Simulation summary

crystal & system & method & remark & result \\
\hline
OH/H-terminated Ge(100)-(2×1) (one of each per dimer, all OH on the same side of the dimer row) & O atom (in C5H2F6O2; bonded to H and C; accepting an H bond from O, donating an H bond to O) of reacted hexafluoroacetylacetone (enol) (turned into C5H3F6O3 (with OH from the slab, on Ge)), coverage 0.78 per nm² & PBEsol ΔSCF on r2SCAN+rVV10 geometries & its lab check passed, but had no case like this; other products may be lower & core-level O 1s binding energy (from the vacuum level of the adsorbate-free surface, calibrated to one measured line) 538.27 eV \\
clean Rh(111) & O atom (bonded to 3 Rh of the surface) of the adsorbed product of the step OMe* → O* + CH3* (earlier: OMe is adsorbed alone), coverage 1.01 per nm² & PBEsol ΔSCF on r2SCAN+rVV10 geometries & the product may have lower forms & core-level O 1s binding energy (from the Fermi level, calibrated to one measured line) 530.12 eV \\